Calculations on the (112̄0) Hf₄GaAsN₂ surface (P6̄m2, No. 187) (d_slab = 4.9 Å) with PET-OMAD-S (machine-learned potential) yield a surface formation energy of 1.81 J/m2. With r²SCAN, we obtain for neutral H at an interstitial site in Ti₂NbSi₆ (C222, No. 21) (supercell of 36 atoms) a density of states N(E) averaged over approximately EF ± 0.4 eV of 0.278 states/eV per atom. Calculations on the (110) SrMg₂Y surface (P4/mmm, No. 123) (d_slab = 8.4 Å) with TASK yield a density of states N(E) averaged over approximately EF ± 0.2 eV of 1.119 states/eV per atom. With HSE06, we obtain for the (001) CrNi₂ surface (I4/mmm, No. 139) (d_slab = 21.3 Å) a density of states N(E) averaged over approximately EF ± 0.2 eV of 0.747 states/eV per atom. Calculations on Te4O6ClF3 (P1) with r2SCAN+D3(BJ) (remark: doubtful: the cell and its end members may not have kept one structure) yield an enthalpy of mixing ΔH_mix from the P1̄ end members Te₂O₃F₂ and Te₂O₃Cl₂ of 17.50 meV atom⁻¹. With HISS, we obtain for In₂Al₃BAs₆ (Cm, No. 8) a computed widest DOS gap near the Fermi level EF of 1.365 eV and a computed highest occupied to lowest unoccupied eigenvalue gap of 1.365 eV. With HSE06, we obtain for CdGa₄Bi₄S (Cm, No. 8) a computed widest DOS gap near the Fermi level EF of 0.242 eV and a computed highest occupied to lowest unoccupied eigenvalue gap of 0.242 eV. With r²SCAN, we obtain for the (11-20) surface of Ti4AlSnC2 (P-6m2) (4.6 Å film) a surface formation energy of 2.34 J/m2. Calculations on Ir-site Fe (5-fold site) in Ir₅Ge₇ (I4mm, No. 107) (substituted fraction x = 1/15) with r²SCAN yield a density of states N(E) averaged over approximately EF ± 0.4 eV of 0.401 states/eV per atom. With PET-MAD-S 1.6 (machine-learned potential), we obtain for S-site F (site 1 of 3) in TaMoS₃Se (Cm, No. 8) (substituted fraction x = 1/18) (remark: doubtful: it includes the strain energy of another functional's geometry) a substitution energy of -1.99 eV. Calculations on a neutral O interstitial in Zn3S2Se (I-4m2) (30-atom cell, from the pure elements) with r2SCAN+D3(BJ)-ATM yield an E_f of 0.21 eV. Calculations on a neutral Ni-on-vanadium antisite defect in VNi (P4/nmm, No. 129) (supercell of 32 atoms) with r²SCAN yield a density of states N(E) averaged over approximately EF ± 0.4 eV of 0.889 states/eV per atom, a near-EF spin polarization of -1.05 %, a net spin magnetic moment per cell of 3.142 μ_B and a largest single-site spin moment (m_max) of 0.786 μ_B. Calculations on a neutral Mg vacancy (next to 6 In and 2 Mg) in Ca3Mg3In8 (C2/m) (28-atom cell, from the pure elements) with r²SCAN yield an E_f of 0.47 eV. Calculations on the (010) CsVSSe₂ surface (P1̄, No. 2) (d_slab = 19.7 Å) with r2SCAN+rVV10 (remark: doubtful: it includes the strain energy of another functional's geometry) yield a surface formation energy of 0.40 J/m2. Calculations on ordered Ba₀.₅Ca₀.₅Au (P4/mmm, No. 123) with MS-PBEl yield a density of states N(E) averaged over approximately EF ± 0.4 eV of 0.643 states/eV per atom. Calculations on S-site Br (site 1 of 3) in Ge₂Sb₄S₃Te₅ (Cm, No. 8) (substituted fraction x = 1/9) with rVV10 (remark: doubtful) yield a substitution energy of 0.01 eV.